Simulation summary

indium gallium zinc oxide (space group P2/m), W at the Ga position, Ga and Zn ordered in rows, charge +2, spin 1/2, about Cs symmetry, nucleus: Ga with 5 O at 1.85 to 2.14 Å, 3.4 Å from the atom with the most spin, mean of 2 alike; HSE06 (remark: sensitive to the k-mesh; the isotropic part lacks core polarization); smallest-magnitude principal value of the ⁶⁹Ga hyperfine tensor 16.3 MHz; middle principal value of A(⁶⁹Ga) by magnitude 16.6 MHz; largest-magnitude principal value of the ⁶⁹Ga hyperfine tensor 18.8 MHz
theta-aluminum(III) oxide, pair made of F at the O position and Ga at the Al position, charge 0, spin 1/2, on the Al site with 4 O at a mean 1.77 Å and the O site with 3 Al at a mean 1.83 Å, about Cs symmetry, nucleus: Ga with 3 O at 1.87 to 1.89 Å, part of the defect and with the most spin; HSE06 (remark: this charge is never the stable one; the isotropic part lacks core polarization); smallest-magnitude principal value of the ⁶⁹Ga hyperfine tensor 5267 MHz; middle principal value of A(⁶⁹Ga) by magnitude 5269 MHz; largest-magnitude principal value of the ⁶⁹Ga hyperfine tensor 5472 MHz
β-gallium sesquioxide, pair made of Ca at the Ga position and a H interstitial defect, charge +1, spin 1/2, on the Ga site with 6 O at a mean 2.00 Å, about C1 symmetry, nucleus: Ga with 6 O at 1.94 to 2.07 Å, 2.07 Å from the atom with the most spin; HSE06 (remark: the isotropic part lacks core polarization); smallest-magnitude principal value of the ⁶⁹Ga hyperfine tensor -42.1 MHz; middle principal value of A(⁶⁹Ga) by magnitude -42.9 MHz; largest-magnitude principal value of the ⁶⁹Ga hyperfine tensor -44.0 MHz
wurtzite gallium mononitride (space group P63mc), pair made of In at the Ga position and a N vacancy, charge 0, spin 1/2, about Cs symmetry, nucleus: Ga with 3 N at 1.95 Å, with the most spin; HSE06 (remark: the isotropic part lacks core polarization); smallest-magnitude principal value of the ⁶⁹Ga hyperfine tensor 1187 MHz; middle principal value of A(⁶⁹Ga) by magnitude 1190 MHz; largest-magnitude principal value of the ⁶⁹Ga hyperfine tensor 1360 MHz